Computed values

formula, symmetry, method, result
Zn5Tl2S8, I-4m2, r2SCAN, mass density 4.977 g/cm³; mean nearest-neighbor separation 2.348 Å; lattice parameter a 7.723 Å; cell parameter along the c axis 11.10 Å; mean distance between the thallium site and the 4 closest atoms 2.543 Å
LiAgGeO3, P212121, HSE06, mass density 5.179 g/cm³; mean nearest-neighbor separation 1.870 Å; lattice parameter a 4.698 Å; lattice constant b 6.331 Å; cell parameter along the c axis 10.15 Å; mean bond length at the Ag site for 2-fold coordination 2.314 Å
CsNa2Sb, R3m, r2SCAN, mass density 2.890 g/cm³; mean nearest-neighbor separation 3.268 Å; lattice parameter a 5.406 Å; cell parameter along the c axis 20.48 Å; mean distance between the antimony site and the 6 closest atoms 3.172 Å
Ca2PbSb2, Immm, r2SCAN, mass density 5.811 g/cm³; mean nearest-neighbor separation 3.156 Å; lattice parameter a 4.525 Å; lattice constant b 7.433 Å; cell parameter along the c axis 9.020 Å; mean distance between the lead site and the 8 closest atoms 3.299 Å